Computed values

Within PET-OMat-S (machine-learned potential), tetragonal Lu2PtAg in P4/mmm, #123 is found to have a bulk elastic modulus of 87 GPa.

Within HSE06+D3(BJ), monoclinic Bi2S2Te in C2/m, #12 is found to have a bulk elastic modulus of 42 GPa.

rhombohedral Al4NP2As in R3m, #160 was studied in PBEsol, where its bulk elastic modulus equals 92 GPa.

Within PBEsol, orthorhombic V3Co6ZnGa2 in Immm, #71 is found to have a bulk elastic modulus of 224 GPa.

Within PBEsol, rhombohedral ZrTi2N3 in R32, #155 is found to have a bulk elastic modulus of 279 GPa.

Within MACE-MPA-0 (machine-learned potential), hexagonal Zr4CuSnC2 in P-6m2, #187 (remark: doubtful: the cell is unstable against strain in DFT) is found to have a bulk elastic modulus of 129 GPa.

cubic Co8N in Fm-3m, #225 was studied in MACE-MPA-0 (machine-learned potential), where its bulk elastic modulus equals 185 GPa.

trigonal TiSnS2Se2 in P-3m1, #164 was studied in rev-vdW-DF2, where its bulk elastic modulus equals 35 GPa.

Within PBEsol, orthorhombic Ir3Zn in Cmmm, #65 is found to have a bulk elastic modulus of 308 GPa.

Within r2SCAN, monoclinic Pb3Hg2Se3Te2 in Cm, #8 is found to have a bulk elastic modulus of 28 GPa.

cubic Ti6Ga2O in Fm-3m, #225 was studied in PBEsol, where its bulk elastic modulus equals 148 GPa.

Within HSE06, tetragonal ZrZnGa2 in P4/mmm, #123 is found to have a bulk elastic modulus of 109 GPa.

Within HSE06, rhombohedral VW2N3 in R32, #155 is found to have a bulk elastic modulus of 411 GPa.

Within PBEsol, orthorhombic TaW3N4 in Cmm2, #35 is found to have a bulk elastic modulus of 394 GPa.

tetragonal MnCo2CuN in P4/mmm, #123 was studied in PET-OMat-S (machine-learned potential), where its bulk elastic modulus equals 135 GPa.

cubic Mg2NiAg in Fm-3m, #225 was studied in MACE-MPA-0 (machine-learned potential), where its bulk elastic modulus equals 69 GPa.